Simulation summary

In the lab, SiC (hexagonal, P63mc) shows a mean surface energy of 3 J/m². With MEAM (force field), we obtain for a (0 1 0)-oriented surface of SiC [#8] (8.4-Å-thick slab) an E_surf of 2.6 J/m².
With DFT (LDA), we obtain for a (1 1 0)-oriented surface of Al2CuRh [#123] (8.4-Å-thick slab) (remark: doubtful: it includes the strain energy of another functional's geometry) an E_surf of 1.7 J/m².
Experiment gives TaC (phase not stated) a mean surface energy of 1.29 J/m² (1373 K). Calculations on the (11-20) surface of TaC [P63mc] (8.6 Å film) with DFT-PBEsol (remark: doubtful: it includes the strain energy of another functional's geometry) yield an E_surf of 2.5 J/m².
With DFT-PBE, we obtain for a (1 0 0)-oriented surface of CdCu2La2 [#65] (6.5-Å-thick slab) an E_surf of 1.0 J/m².
With MACE-MPA-0 (machine-learned potential), we obtain for a (0 0 1)-oriented surface of rock-salt LuN (11.7-Å-thick slab) an E_surf of 1.1 J/m².
Calculations on a (1 0 0)-oriented surface of Ga2Ag2ZrSr [#44] (6.4-Å-thick slab) with MACE-MPA-0 (machine-learned potential) yield an E_surf of 1.0 J/m².
With DFT-r2SCAN, we obtain for a (0 0 1)-oriented surface of rock-salt PbTe [#225] (9.7-Å-thick slab) (remark: doubtful: it includes the strain energy of another functional's geometry) an E_surf of 0.2 J/m².
With vdW-DF-C09, we obtain for the (11-20) surface of Al2PAs [P3m1] (5.9 Å film) (remark: doubtful: it includes the strain energy of another functional's geometry) an E_surf of 1.0 J/m².
Experimentally, Au (Fm-3m) has a mean surface energy of 1.4 J/m² (solid-vapor). Calculations on a (0001)-oriented surface of hcp Au [#194] (21.9-Å-thick slab) with PET-MAD-S 1.6 (machine-learned potential) yield an E_surf of 0.7 J/m².
Experiment gives Sn (I41/amd) a mean surface energy of 0.68 J/m² (polycrystal). Calculations on a (1 0 0)-oriented surface of beta-Sn (17.3-Å-thick slab) with DFT (LDA) yield an E_surf of 0.6 J/m².
With DFT-PBE, we obtain for the (10-11) surface of Fe2Ni [P-3m1] (9.9 Å film) (remark: doubtful: it includes the strain energy of another functional's geometry) an E_surf of 2.1 J/m².
Calculations on the (110) surface of InPbTe2 [P4/mmm] (6.3 Å film) with DFT-PBEsol yield an E_surf of 0.2 J/m².
With DFT-PBEsol, we obtain for a (0 1 0)-oriented surface of NiSi [#59] (9.8-Å-thick slab) an E_surf of 1.9 J/m².
With PET-MAD-S 1.6 (machine-learned potential), we obtain for a (0 0 1)-oriented surface of TiAg2BaSe4 [#23] (8.4-Å-thick slab) an E_surf of 0.3 J/m².
With SevenNet-l3i5 (machine-learned potential), we obtain for a (0 0 1)-oriented surface of NbYO4 [#13] (7.9-Å-thick slab) an E_surf of 0.8 J/m².
With PET-OMat-S (machine-learned potential), we obtain for a (1 0 0)-oriented surface of TiNb [#65] (4.8-Å-thick slab) an E_surf of 1.7 J/m².
With EAM (force field), we obtain for a (10-10)-oriented surface of AgCo [#166] (4.7-Å-thick slab) an E_surf of 1.3 J/m².
With DFT-PBE, we obtain for a (1 0 0)-oriented surface of Sc3Y2N5 [#12] (9.5-Å-thick slab) an E_surf of 2.8 J/m².
Calculations on a (11-20)-oriented surface of ordered Mg0.5Zn0.5O [#156] (9.8-Å-thick slab) with DFT-r2SCAN (remark: doubtful: it includes the strain energy of another functional's geometry) yield an E_surf of 1.4 J/m².
Calculations on a (11-20)-oriented surface of MoWN [#160] (7.2-Å-thick slab) with PET-MAD-S 1.6 (machine-learned potential) yield an E_surf of 3.3 J/m².
Calculations on a (1 0 0)-oriented surface of β-SrSi2 (6.6-Å-thick slab) with DFT-r2SCAN (remark: doubtful: it includes the strain energy of another functional's geometry) yield an E_surf of 0.9 J/m².
Calculations on a (0 0 1)-oriented surface of rock-salt LaSe [#225] (12.2-Å-thick slab) with PET-OMAD-S (machine-learned potential) yield an E_surf of 0.5 J/m².
With DFT-PBEsol, we obtain for a (11-20)-oriented surface of CuIr [#166] (8.0-Å-thick slab) an E_surf of 2.7 J/m².
With EAM (force field), we obtain for the (100) surface of TiMo [Cmmm] (4.8 Å film) an E_surf of 2.0 J/m².
With DFT-r2SCAN, we obtain for a (0 1 0)-oriented surface of WGeSi [#8] (4.6-Å-thick slab) (remark: doubtful: it includes the strain energy of another functional's geometry) an E_surf of 2.0 J/m².
In the lab, In (I4/mmm) shows a mean surface energy of 0.6 J/m². Calculations on a (1 1 1)-oriented surface of bcc In (4.3-Å-thick slab) with DFT-PBEsol yield an E_surf of 0.6 J/m².
Calculations on a (0 1 0)-oriented surface of ordered Hf0.5Ti0.5Si [#11] (3.7-Å-thick slab) with DFT-PBEsol yield an E_surf of 2.1 J/m².
Calculations on a (0 1 0)-oriented surface of ordered NbW0.5Mo1.5 [#35] (9.0-Å-thick slab) with PET-OMat-S (machine-learned potential) yield an E_surf of 2.6 J/m².
With DFT-PBEsol, we obtain for the (110) surface of Mn2CoNi [P4/mmm] (6.1 Å film) an E_surf of 2.5 J/m².
Calculations on the (100) surface of Mg3F2Br4 [I4/mmm] (7.7 Å film) with PET-MAD-S 1.6 (machine-learned potential) yield an E_surf of 0.1 J/m².
Calculations on a (11-20)-oriented surface of LiSbO3 [#148] (10.4-Å-thick slab) with DFT-r2SCAN yield an E_surf of 1.4 J/m².
With PBE+rVV10L, we obtain for a (11-20)-oriented surface of GaAgSbCl [#160] (4.4-Å-thick slab) (remark: doubtful: it includes the strain energy of another functional's geometry) an E_surf of 0.3 J/m².